Calculated properties

| formula | system | method | remark | conduction band minimum below the vacuum level [eV] |
|---|---|---|---|---|
| In$_5$GaSe$_6$ | 2D slab | SCAN | doubtful | 4.1 |